Simulation summary

Q: What does r2SCAN+rVV10 give for a-Te0.64Se0.26P0.1 (remark: a learned potential made the glass; its conductivities tend to be high)?
A: The Cahill minimum lattice thermal conductivity at 300 K is 0.23 W/mK, the Cahill-Pohl minimum thermal conductivity at high temperature is 0.23 W/mK, the longitudinal sound speed c_L is 2.15 km/s and the transverse sound velocity is 1.14 km/s.

Q: What does r²SCAN give for a-Mo0.62B0.28Si0.1 (remark: a learned potential made the glass)?
A: The harmonic specific heat at 100 K is 0.157 J/g·K, the harmonic specific heat at 150 K is 0.223 J/g·K, the harmonic specific heat at 200 K is 0.266 J/g·K, the harmonic specific heat at 250 K is 0.296 J/g·K, the harmonic specific heat at 300 K is 0.316 J/g·K and the harmonic specific heat at 400 K is 0.340 J/g·K.